{"compound": "ordered ScGa2Al0.5In0.5O6", "space_group": "C2", "system": "uniaxial [100] strain of -2%", "method": "GLLB-SC", "remark": "doubtful: the differences between the cells may be largely numerical noise or rounding", "me* [mₑ]": 0.40}
{"compound": "nitrous oxide", "space_group": "Pnma", "system": "+3.38% shear deformation between [001] and [100]", "method": "mTASK", "remark": "doubtful: the result may have an error that comes from the set-up or the analysis", "me* [mₑ]": 6.03}
{"compound": "ordered Hf0.8Ti0.2S0.2Se1.8", "space_group": "Cm", "method": "optB88-vdW", "remark": "doubtful: the gap is so narrow that the bands may be inverted", "me* [mₑ]": 0.71}
{"compound": "CsCuC2", "space_group": "P4/mmm", "system": "constrained to the RbCuC2 lattice", "method": "r2SCAN+D3(BJ)", "me* [mₑ]": 0.40}
{"compound": "InAl2Sb3", "space_group": "Imm2", "system": "+0.75% shear strain between [010] and [100]", "method": "r²SCAN", "remark": "doubtful", "me* [mₑ]": 0.17}
{"compound": "MgSn3C4N8", "space_group": "R-3m", "method": "HSE06", "me* [mₑ]": 0.55}
{"compound": "monoclinic benzene (C6H6)", "space_group": "P21/c", "system": "pressurized to 1 GPa", "method": "rVV10", "me* [mₑ]": 1.25}
{"compound": "MgC2", "space_group": "P42/mnm", "system": "+0.75% biaxial strain in the (110) plane", "method": "HSE06", "me* [mₑ]": 0.42}
{"compound": "K3RbCdP2", "space_group": "R3m", "method": "r²SCAN", "me* [mₑ]": 0.29}
{"compound": "GaGeS3", "space_group": "P-31m", "method": "rev-vdW-DF2", "me* [mₑ]": 0.16}
{"compound": "carbon dioxide", "space_group": "C2221", "method": "MS-PBEl", "me* [mₑ]": 1.91}
{"compound": "ZnHgSSe", "space_group": "P3m1", "system": "-1.5% biaxial strain in the (10-10) plane", "method": "vdW-DF-C09", "me* [mₑ]": 0.06}
{"compound": "ordered SrCd0.5Zn0.5OS", "space_group": "P3m1", "method": "SCAN+rVV10", "me* [mₑ]": 0.27}
{"compound": "RhTeBr", "space_group": "P3m1", "method": "vdW-DF", "me* [mₑ]": 1.06}
{"compound": "Cs3AuGe4", "space_group": "Pmmn", "method": "LDA", "me* [mₑ]": 0.72}
{"compound": "ordered Ba0.5Ca0.5Mg2Bi2", "space_group": "Cmme", "method": "r²SCAN", "me* [mₑ]": 0.34}
{"compound": "Ba2TlPCl2", "space_group": "P-6m2", "system": "under biaxial strain of +4.5% in the (0001) plane, other dimensions fixed", "method": "LDA", "me* [mₑ]": 0.29}
{"compound": "CoGa2SSe3", "space_group": "P1", "method": "TASK", "remark": "not the ground state; doubtful", "me* [mₑ]": 1.97}
{"compound": "C4H11NO2", "space_group": "P21/c", "method": "rVV10", "me* [mₑ]": 1.15}
{"compound": "CaCdPH", "space_group": "P63mc", "method": "HSE06", "me* [mₑ]": 0.44}
{"compound": "C2H7N3O2", "space_group": "P-1", "system": "+2.4% biaxial strain in the (010) plane, other dimensions held", "method": "r²SCAN", "me* [mₑ]": 3.70}
{"compound": "C10H8N6", "space_group": "P21/c", "system": "+1.12% shear strain between [100] and [010]", "method": "r2SCAN+D4", "me* [mₑ]": 6.29}
{"compound": "C10Br8", "space_group": "P21/c", "method": "r2SCAN+D3(BJ)", "me* [mₑ]": 1.66}
{"compound": "TiGe2SiO8", "space_group": "Cmmm", "method": "AM05", "me* [mₑ]": 1.25}
{"compound": "C6H6Br2N2O", "space_group": "P-1", "method": "HSE06+D3", "remark": "doubtful", "me* [mₑ]": 5.44}
{"compound": "PbHgS2", "space_group": "P21/m", "method": "rev-vdW-DF2", "me* [mₑ]": 0.15}
{"compound": "AgZnVO4", "space_group": "I-4", "method": "PBEsol", "me* [mₑ]": 1.34}
{"compound": "BiIrF6", "space_group": "R-3", "method": "PBEsol", "me* [mₑ]": 0.89}
{"compound": "silver cyanide", "space_group": "R3m", "method": "LDA", "remark": "doubtful: it relaxed to a cell whose proportions differ from the given one's by over 8%", "me* [mₑ]": 0.48}
{"compound": "Mg2BeCd3Se6", "space_group": "P3m1", "method": "TASK", "me* [mₑ]": 0.24}
{"compound": "calcium astatide", "space_group": "P-3m1", "system": "under biaxial strain of +2% in the (0001) plane", "method": "rev-vdW-DF2", "me* [mₑ]": 0.20}
{"compound": "calcium metaborate", "space_group": "I4/m", "method": "mTASK", "me* [mₑ]": 1.46}